Calculated properties

According to ωB97M-V/SMD//B3LYP-D4 with 12 explicit outer waters plus a DLPNO-CCSD(T) correction found without them, the reaction [Co(H2O)6]³⁺ + C3H4N2 ⇌ [Co(C3H4N2)(H2O)5]³⁺ + H2O in aqueous solution (ligand, in any protonation state: imidazole) (remark: the same calculation in ωB97M-V/SMD missed its lab check; the method's mean absolute error on like measurements is 2.3 log units; a species may have a lower form) has a binding constant expressed as log10 K at 25 °C of 12.5.

At the ωB97X-D3(BJ) level, the gas-phase protolysis MoBr4 + HN(CH3)2 → Mo(N(CH3)2)Br3 + HBr shows an entropy of activation at 298 K and 1 bar relative to the separated reactants on the triplet path of -148.0 J/(mol K) and a zero-point vibrational energy (ZPVE) contribution to the enthalpy of activation from the isolated reactants on the triplet surface of -12.9 kJ/mol.

According to r2SCAN+rVV10, an unsupported (111) nanosheet comprising 2 cationic layers of m-ZrO2 (P21/c) (O → 2 F substitution, 4 per 49 Å² on each side) (remark: not checked against measurements; it may have no barrier to the lower form; only metastable) has a ΔE above the lowest-energy configuration found for the same film of 39 meV per cation.

According to HSE06, P on Si's site next to P on Si's site in HfSiO4 (space group I41/amd) (charge +1, spin 1/2, about C1 symmetry, nucleus: P with 4 O at 1.60 to 1.68 Å, part of the defect and with the most spin) (remark: this charge is never the stable one; the isotropic part lacks core polarization) has a smallest-magnitude principal value of the ³¹P hyperfine tensor of 2819 MHz, a ³¹P hyperfine parameter A_yy (principal value of intermediate magnitude) of 2860 MHz and a strongest principal phosphorus-31 hyperfine coupling of 3230 MHz.

According to r2SCAN on HSE06 geometries, P on Si's site next to a vacancy of Si in 3C-SiC (space group F-43m) (3C polytype, charge 0, spin 3/2, about Cs symmetry, nucleus: C with 1 P at 1.75 Å and 2 Si at 1.86 Å, 3.4 Å from the atom with the most spin) has a local spin population from Voronoi analysis of 0.387 electrons.

According to RPBE on rescaled r2SCAN geometries, a freestanding 3.07-nm-thick (111)-oriented thin film of Al3Sc (scandium trialuminide) (space group Pm-3m, #221) (thickness: 13 atomic layers, top-side adsorbate: ordered F at 3.5 atoms/nm², temperature: 300 K, transport direction: [10-1]) (remark: not checked against measurements) has a conductance per unit width in the ballistic limit (Fermi energy shifted by -0.2 eV) of 15.0 G₀/nm, a conductance per unit width in the ballistic limit (Fermi energy shifted by -0.1 eV) of 14.1 G₀/nm, a conductance per unit width in the ballistic limit (Fermi energy shifted by +0.1 eV) of 14.5 G₀/nm and a conductance per unit width in the ballistic limit (Fermi energy shifted by +0.2 eV) of 14.1 G₀/nm.

At the r2SCAN with a full core hole level, an O atom (neighbours Ga at 1.92 Å (which has 5 O), In at 2.04 Å (5 O), In at 2.13 Å (5 O)) in amorphous In-Ga oxide (In:Ga = 2:1) (defect-free, quenched sample 3, 1 eV broadening, energy scale calibrated to ZnO's measured peak) (remark: not checked against measurements; a learned potential made the glass) shows an O K-edge absorption cross section at the 1st of 5 peaks of 0.60 Mb, an O K-edge XANES peak height (absolute cross section, 2nd of 5 peaks) of 0.77 Mb, an O K-edge absorption cross section at the 3rd of 5 peaks of 0.81 Mb, a maximum cross-section of the 4th of 5 peaks in the O K-edge absorption spectrum of 0.70 Mb and a maximum cross-section of the 5th of 5 peaks in the O K-edge absorption spectrum of 0.49 Mb.

At the r2SCAN on HSE06 geometries level, a vanadium-on-Al substitution in α-aluminum(III) oxide (charge +1, spin 1/2, about C1 symmetry, nucleus: O with 3 Al at 1.87 to 2.00 Å and 1 V at 1.91 Å, 1.91 Å from the atom with the most spin) (remark: in a test radical the isotropic part was over 25% off the all-electron value) shows an isotropic ¹⁷O HFCC of -1.95 MHz and an electron–nuclear dipolar coupling constant T for ¹⁷O (A∥ = A_iso + 2T) of -6.14 MHz.

At the HSE06 level, a vacancy on the Mg sublattice adjacent to a Ga-on-Mg substitution in MgO (magnesium monoxide) (lowest-energy structure taken separately for each charge) (remark: the supercell may bias an open shell's anisotropy; not checked against measurements) shows a Fermi level above E_V at which the stable charge state changes between 0 and -1, for a hydrostatic volume change of -1.5% of 0.742 eV, a Fermi level above E_V at which the stable charge state changes between 0 and -1, for a hydrostatic volume change of +1.5% of 0.723 eV, a charge transition level ε(0/-1) relative to the VBM at -2% biaxial strain in the (001) plane, most favorable defect orientation of 0.713 eV, a charge transition level ε(0/-1) relative to the VBM at +2% biaxial strain in the (001) plane, most favorable defect orientation of 0.711 eV, an ε(0/-1) − E_VBM for the lowest-energy orientation under [110] uniaxial stress at -1% strain of 0.716 eV and an ε(0/-1) − E_VBM for the lowest-energy orientation under [110] uniaxial stress at +1% strain of 0.690 eV.

According to RPBE ΔSCF on r2SCAN+rVV10 geometries, a Cl atom (bonded to 3 Ta of the surface; one of 4 alike) of reacted MoCl5 (split into Mo (on Ta) and 5 × Cl (on Ta)) on clean Ta(110) (θ = 0.81 nm⁻²) (remark: its lab check passed, but had no case like this; other products may be lower) has a Cl 2p3/2 binding energy (referenced to the Fermi level, calibrated to one measured line) of 199.61 eV.

According to r2SCAN, an H atom (neighbours Zn at 1.77 Å (which has 4 O), In at 2.02 Å (5 O), In at 2.14 Å (4 O); nearest O at 2.35 and 2.55 Å) at an O vacancy with one H 3.1 Å away (charge 0; as H on metal; the missing O was bonded to 3 In and 1 Zn; the metals nearest to the vacant site are In at 1.8 Å, In at 2.2 Å, In at 2.2 Å, In at 3.4 Å and In at 3.5 Å) in In-Zn-O in the amorphous phase (In:Zn at. ratio 2:1) (remark: a learned potential made the glass; the structure isn't a minimum in HSE06; this form is never the stable one in HSE06) has an atomic s spin population ρ_s in the PAW sphere of 0.032 electrons.

At the LAK on r2SCAN geometries level, a Ga atom (bonded to 5 O; to 4 O without the defect; 2.53 Å from the defect) at interstitial H (charge -1; as a hydroxyl; nearest metals Zn at 2.4 Å, Ga at 2.5 Å, Zn at 2.6 Å, Ga at 2.6 Å and In at 3.1 Å) in a-InGaZnO (In:Ga:Zn = 1:4:1) (remark: such values missed their lab check; a learned potential made the glass; metals trap two of the electrons, and in HSE06 such forms are almost never as stable as charge +1; includes a lasting rearrangement of the glass) shows a NQCC C_Q for Ga-71 of 14.9 MHz.

According to r2SCAN + transition-state theory with a kT/h prefactor, missing O atom near the interface of a HfO2 film on Ge(001) (2.4 Å into the amorphous HfO2 from interface 1, the upper (001) face of Ge against HfO2, total charge +1, reaction: H in the O vacancy → the vacancy + H on a nearby anion) (remark: one path at one site in one model; more than one step, with one saddle converged; not checked against measurements) has a base-10 logarithm of the zero-point-corrected forward rate in s⁻¹ at 125 °C of -13.0, a base-10 logarithm of the zero-point-corrected forward rate in s⁻¹ at 400 °C of -2.2, a log10 k_r (s⁻¹, ZPE-corrected, T = 125 °C) of -18.5 and a log10 k_r (s⁻¹, ZPE-corrected, T = 400 °C) of -5.4.

At the CCSD(T)//ωB97X-D3(BJ) level, the gas-phase proton-transfer reaction MoCl2F4 + HCl → MoCl3F3 + HF (remark: the same calculation in ωB97M-V missed its lab check on activation energies; its basis overbinds saddles with such heavy atoms, so the barrier is probably too low) shows an enthalpic barrier at 298 K from infinitely separated reactants along the singlet reaction path of 84.6 kJ/mol.

According to HSE06 on r2SCAN geometries, a Ga atom (bonded to 5 O; 3.59 Å from the defect) at an O vacancy (charge 0; the missing O was bonded to 3 Ga; nearest metals Ga at 1.4 Å, Ga at 1.7 Å, Ga at 2.1 Å, Ga at 3.1 Å and Ga at 3.6 Å) in In-Ga-O in the amorphous phase (In:Ga at. ratio 1:5) (remark: such values missed their lab check; a learned potential made the glass) has a NQCC C_Q for Ga-71 of 23.0 MHz.

At the r2SCAN+rVV10 level, the reaction Si-C + CH3OH → Si-OCH3 + H-C of one molecule with one Si-C bond in amorphous hydrogenated silicon carbide (a-SiC:H) containing 42 at.% hydrogen (Si40C44H60 model) (saddle-point configuration, typical Si–C bond 1.89 Å, attacked Si with 4 C, leaving C bonded to 2 H and 2 Si, angles to the bond 105°, 107° and 115°) (remark: the glass is a bond-switching model; the highest of 2 saddles; a higher saddle may lie on the way) shows a separation between the Si under attack and the departing C of 2.95 Å, a distance between the attacked Si and the O of the molecule of 2.30 Å, an internuclear distance r from the transferred H to the O of the attacking molecule of 2.51 Å and an internuclear distance r from the migrating H to the leaving-group C of 1.09 Å.

According to rev-vdW-DF2, a single Si-for-Ta substitution 0.6 Å deep in the N-terminated ε-TaN(10-11) slab has a nearest-neighbor Si–Ta distance of 2.68 Å.

According to r2SCAN+rVV10, a dangling bond on an As atom back-bonded to one As, one Ga and one In, near the interface between Al2O3 and In0.5Ga0.5As(001) terminated by As (1.3 Å into the In0.5Ga0.5As from interface 1, the upper As-terminated (001) face of In0.5Ga0.5As against Al2O3, total charge 0, reaction: among the atoms of As-H + HCl, a step that breaks As-H and As-H and forms H-H) (remark: one path at one site in one model; a more direct path may be much lower; not checked against measurements) has a transition state (TS) energy with the non-interacting neutral passivated defect and HCl gas molecule as the reference of 0.66 eV.

According to r2SCAN, an O atom (bonded to 1 In and 2 Zn; to 2 In and 2 Zn without the defect; 2.26 Å from the defect) at an O vacancy (charge +2; the missing O was bonded to 1 Ga and 3 Zn; nearest metals Zn at 1.7 Å, Zn at 2.4 Å, Ga at 2.4 Å, Zn at 3.0 Å and Ga at 3.3 Å) in a-InGaZnO (In:Ga:Zn = 1:1:2) (remark: not checked against measurements; a learned potential made the glass; includes a lasting rearrangement of the glass; without the cell's charged background, about 0.2 eV higher per unit of positive charge; with the core hole its sign may differ) has an initial-state O 1s binding energy relative to the average for oxygen in the defect-free film of 0.22 eV and an initial-state chemical shift of the O 1s XPS binding energy from the same atom's defect-free value of 0.22 eV.

At the rev-vdW-DF2 with HSE06 band edges level, a Sr-on-Ti substitution in tetragonal barium metatitanate (space group P4mm, #99) (using elemental reference phases for the atomic chemical potentials) (remark: the perfect host is probably unstable at 0 K; not checked against measurements) shows a defect formation energy E^f for a mid-gap Fermi level of 4.96 eV and a most stable charge state with the Fermi level at midgap of -2 e.

At the rev-vdW-DF2 level, Si/Ti-terminated Ti5Si3(0001) with one Si atom 5.1 Å below the surface replaced by Pt shows a height h of Pt above the top atoms of the bare surface of -5.09 Å, a distance of Pt from the ideal lattice position of 0.04 Å, a nearest-neighbor Pt–Ti distance of 2.62 Å, a nearest-neighbor Pt–Si distance of 2.88 Å, an atoms-in-molecules (AIM) charge of platinum of -2.05 e and a maximum host-atom displacement of 0.09 Å.

According to RPBE//rev-vdW-DF2, cyclo[CHCHCHCHCHCHCHCH]* + * → cyclo[CCHCHCHCHCHCHCH]* + H* on Al/Cu-terminated CuAl(001) of the η2 phase, Miller indices referred to axes with b < c < a (remark: not checked against measurements) has a reaction energy at infinite separation of the adsorbed species of 0.70 eV.

According to r2SCAN, a Zn atom (bonded to 4 O; 2.54 Å from the defect) at interstitial H (charge -1; as H on metal; nearest metals In at 1.8 Å, Zn at 1.9 Å, Zn at 2.5 Å, Zn at 3.0 Å and Zn at 3.0 Å) in a-InGaZnO (In:Ga:Zn = 1:3:6) (remark: not checked against measurements; a learned potential made the glass; usually not the lowest form at this charge; without the cell's charged background, about 0.2 eV higher per unit of positive charge; with the core hole its sign may differ) has an initial-state Zn 1s binding energy relative to the average for zinc in the defect-free film of 0.22 eV and an initial-state chemical shift of the Zn 1s XPS binding energy from the same atom's defect-free value of -0.01 eV.

At the r2SCAN level, Ge diffusion via vacancies in Ni2Si (dinickel silicide) (space group Pnma, #62) (substitutional on the Ni site, paired with a Ni vacancy, b < a < c setting) (remark: not checked against measurements; activation energies built on it missed their lab check) shows a migration barrier E_m (∥ [010]) of 1.18 eV, an upper-bound activation energy for migration in three dimensions of 1.32 eV and a highest transition-state energy among the impurity hops, referenced to the ground-state impurity–vacancy complex of 1.18 eV.

At the r2SCAN level, an O atom (neighbours Ga at 1.87 Å (which has 4 O), Ga at 1.87 Å (4 O), Zn at 1.97 Å (4 O); 2.53 Å from the defect) at an O vacancy (charge 0; the missing O was bonded to 2 Ga and 1 Zn; nearest metals Ga at 1.4 Å, Ga at 1.6 Å, Zn at 2.3 Å, Ga at 2.8 Å and Ga at 3.2 Å) in Ga-Zn-O in the amorphous phase (Ga:Zn at. ratio 5:1) (remark: not checked against measurements; a learned potential made the glass; with the core hole its sign may differ) shows an initial-state O 1s binding energy relative to the average for oxygen in the defect-free film of 0.50 eV and an initial-state chemical shift of the O 1s XPS binding energy from the same atom's defect-free value of 0.49 eV.

According to HSE06, N_O-H complex near the a-Al2O3/a-InGa3Zn2O8 interface (2.5 Å into the a-InGa3Zn2O8 from interface 1) (remark: one site in one model; includes a wider rearrangement of the stack; not checked against measurements) has a binding energy E_b referenced to an isolated H atom, positive for a bound state, with the defect charge unchanged at 0 of 4.63 eV and a binding energy of H relative to a free H atom (positive if bound), Fermi level at the CBM of amorphous InGa3Zn2O8 of 3.42 eV.

According to r2SCAN with semicore states, a Ga atom (bonded to 4 O at 1.82 to 1.85 Å) in amorphous In-Ga-Zn oxide (In:Ga:Zn = 3:2:1) (defect-free, quenched sample 5) (remark: such values missed their lab check; a learned potential made the glass) has a NQCC C_Q for Ga-71 of -8.1 MHz.

At the LC-ωPBE-D3(BJ)/SMD//B3LYP-D4 with no outer waters level, the aqueous conversion of [Zr(C2H3O2)2(H2O)4]²⁺ (dodecahedral, singlet, ligand bound by 4 carboxyl O) to [Zr(C2H3O2)2(H2O)5]²⁺ (tricapped trigonal prismatic, singlet, ligand bound by 4 carboxyl O) (balanced by liquid water; ligand, in any protonation state: acetate) (remark: not checked against measurements) shows a standard-state Gibbs free energy change (25 °C) of 21.8 kJ/mol.

At the level of a mean-field microkinetic model on r2SCAN+rVV10//rev-vdW-DF2 (worse than guessing on published processes), thermal Ni ALD on Ni(111) (Ni(acac)2 + CH3CH2OH) (doses: 10 Pa for 2 s then 100 Pa for 10 s, with 5 s purges, acac: acetylacetonate) (remark: this model missed its lab check; the model has no sink for the precursor's carbon, so any that stays limits growth; no growth of Ni, with solid C favoured; that may be false, as this functional puts deposition too far uphill) shows a net Ni gain per ALD cycle at a substrate temperature of 100 °C of 0.00 atoms/nm², a net Ni gain per ALD cycle at a substrate temperature of 200 °C of 0.00 atoms/nm², a net Ni gain per ALD cycle at a substrate temperature of 300 °C of 0.00 atoms/nm² and a net Ni gain per ALD cycle at a substrate temperature of 400 °C of 0.00 atoms/nm².

According to PBEsol, a single Cl adatom on bare Si(100), with buckled dimers (p(2×2)) (remark: the same calculation in r2SCAN+rVV10 missed its lab check on barriers) has a hopping barrier along the easiest diffusion direction of 1.169 eV and an activation energy for surface diffusion by hopping, second-lowest-barrier direction of 1.236 eV.

At the r2SCAN+rVV10//rev-vdW-DF2 level, the surface reaction CCHCC_ads → CCCC_ads + H_ads on RuAl(110), Al/Ru termination (remark: not checked against measurements; the slab's lower magnetic state isn't used) shows a reaction energy at infinite separation of the adsorbed species of 0.07 eV.

According to optB88-vdW//rev-vdW-DF2, the reaction RhCl(CO)2* → RhCl(CO)* + CO* on Al/Rh-terminated RhAl(110) precovered with 4.0 C2H5 per nm² (1.01 nm² cell) (remark: the same calculation in rev-vdW-DF2 missed its lab check on clean surfaces' barriers) has a forward activation barrier from the adsorbed reactant of 0.20 eV, a saddle-point energy with respect to the gaseous reactant of -2.80 eV and a ΔΔE_TS (covered − clean, each vs. gas phase) of 0.31 eV.